First-principles data

HSE12s+SOC gives Ti3WPd2 [Cmmm] (under 1.5 GPa pressure) an atomic volume of 15.4 Å³/atom.